Pt2PdTe6, (11-20)-oriented film, about 10 Å thick ({10-10} on the underlying hexagonal axes), with S for the outermost Te by DFT-HSE06 => work function 5.73 eV
Co2Ni3Al2 in C2/m, monoclinic by DFT-PBEsol => volume 11.1 Å³ per atom
GaAl2B2P4N in Imm2 by DFT-r2SCAN => mean distance from P to its nearest neighbour 2.055 Å
Zr4IrPt in P4/mcc, tetragonal by DFT-PBEsol (remark: doubtful: the average over energy may be far from the value at the Fermi level itself, and can even change the other way) => density of states within about 0.4 eV of the Fermi level 1.166 states/eV per atom
Ti2WRh in P4/mmm, (110) surface, 4.4 Å film by DFT (LDA) => calculated band gap 0.00 eV
NiTi in P21/m, (100) surface, 11.3 Å film by DFT (LDA) => density of states within about 0.2 eV of the Fermi level 0.980 states/eV per atom
(010) CsZnAs surface in C2/m, monoclinic, 4.2 Å film by LDA+U (remark: doubtful: it includes the strain energy of another functional's geometry) => surface energy 0.56 J/m²
RbCO in Fmmm by DFT-PBEsol => calculated band gap 2.28 eV
NiPt3S4 in Fmmm, orthorhombic by DFT-r2SCAN => mean distance from Ni to its 4 nearest neighbours 2.218 Å
SrPdIn2Ga2 in Cmc21, orthorhombic by DFT-PBEsol => density of states within about 0.4 eV of the Fermi level 0.381 states/eV per atom, shear modulus (Hill average) 26.83 GPa, Young's modulus (Hill average) 69.96 GPa, highest zone-centre vibration of the computed cell 198.8 cm⁻¹, energy of mixing from SrPdIn4 and SrPdGa4 in the Cmcm structure 36.79 meV/atom, Poisson's ratio (Hill average) 0.304
(11-20) Hf2ZrVN4 surface in R3m, rhombohedral, 4.7 Å film by DFT-r2SCAN => mean distance to the nearest neighbour 2.073 Å, distance between the film's outermost nuclei 3.342 Å, shortest distance between two atoms 1.827 Å
monoclinic gallium(III) selenide, point defect Bi_Se (site 2 of 3), 1 in 30 by r2SCAN+D3(BJ)+SOC (remark: doubtful: it includes the strain energy of another functional's geometry) => substitution energy 2.13 eV
magnesium indium oxide in Imma, orthorhombic, point defect Cd_In (6-fold site), 1 in 8 by OFR2 => net spin moment of the cell 0.999 μB, largest spin moment on one atom 0.158 μB
Zr3TiAu4In8 in I4/mmm, tetragonal by SevenNet-0 (machine-learned potential) => shear modulus (Hill average) 13.52 GPa, Young's modulus (Hill average) 38.58 GPa, highest zone-centre vibration of the computed cell 161.3 cm⁻¹, energy of mixing from TiAuIn2 and ZrAuIn2 in the P4/mmm structure 1.020 meV/atom, Poisson's ratio (Hill average) 0.427, longitudinal speed of sound in a polycrystal 3.260 km/s
NbPo2H in R3m, rhombohedral, 2D slab, 2 layers by rev-vdW-DF2 => ionization potential 4.38 eV
(100) alpha-vanadium pentoxide surface, 5.3 Å film by DFT (LDA) => ionization potential 8.48 eV